formula  space group  case  method  remark  electron affinity [eV]
Sn₂SSe₂Te  Pm  two-dimensional crystal, 2 layers  r2SCAN+D3(BJ)  doubtful  5.63